First-principles data

Calculations on SnPbSi6 (space group R3m, no. 160) (-0.5% equibiaxial strain in (0001)) with PBE yield an energy relative to the unstrained cell of 0.615 meV/atom and a mean in-plane stress, positive in tension of -0.755 GPa.
With CHGNet 0.3.0 (machine-learned potential), we obtain for InAl3P4 (space group P3m1) (+1% biaxial strain in the (11-20) plane) an energy relative to the unstrained cell of 0.700 meV/atom and a mean in-plane stress, positive in tension of 0.505 GPa.
Calculations on ordered Hg0.5Zn0.5S (space group P63mc, no. 186) (+0.75% axial strain in the [1-100] direction) with Stillinger-Weber (force field) yield an energy relative to the unstrained cell of 0.344 meV/atom and a uniaxial stress, positive in tension of 0.623 GPa.
Calculations on lead zirconate (space group Amm2, no. 38) (-1% equibiaxial strain in (001)) with PET-MAD-S 1.6 (machine-learned potential) yield an energy relative to the unstrained cell of 2.526 meV/atom and a mean in-plane stress, positive in tension of -2.796 GPa.
Calculations on TaW2SnSe3S5 (space group P3m1, no. 156) (ε_biax = +2.4% in the (0001) plane, all other strains zero) with rev-vdW-DF2 (remark: doubtful: it includes the strain energy of another functional's geometry) yield an energy relative to the unstrained cell of 4.763 meV/atom.
With PET-OMat-S (machine-learned potential), we obtain for hexagonal antiperovskite NaBa3N (-3% equibiaxial strain in (10-10)) an energy relative to the unstrained cell of 7.092 meV/atom and a mean in-plane stress, positive in tension of -0.943 GPa.
Calculations on Fe3NiB2 (space group Fmm2) (+3.6% shear strain between [100] and [010]) with MACE-MPA-0 (machine-learned potential) yield an energy relative to the unstrained cell of 4.202 meV/atom and a shear stress of 4.168 GPa.
Calculations on Rb2KAsF6 (space group Fm-3m, no. 225) (+0.75% [001]/[110] shear strain) with r2SCAN yield an energy relative to the unstrained cell of 0.029 meV/atom and a shear stress of 0.059 GPa.
Calculations on CoAg2Cu (space group R3m, no. 160) (-1% axial strain in the [0001] direction) with PET-OMat-S (machine-learned potential) yield an energy relative to the unstrained cell of 0.654 meV/atom and a uniaxial stress, positive in tension of -1.421 GPa.
With r2SCAN+D3(BJ), we obtain for ordered MgS0.5Se0.5 (space group P3m1, no. 156) (+2% axial strain in the [0001] direction) an energy relative to the unstrained cell of 1.741 meV/atom and a uniaxial stress, positive in tension of 1.234 GPa.
Calculations on Pb4SnSe5 (space group I4/mmm, no. 139) (-2% equibiaxial strain in (001)) with GFN1-xTB (tight binding) yield an energy relative to the unstrained cell of 19.77 meV/atom and a mean in-plane stress, positive in tension of -6.435 GPa.
With PET-MAD-S 1.6 (machine-learned potential), we obtain for TiW4Ru5 (space group P4/mmm, no. 123) (ε_biax = +2.4% in the (001) plane, all other strains zero) an energy relative to the unstrained cell of 31.85 meV/atom and a mean in-plane stress, positive in tension of 14.41 GPa.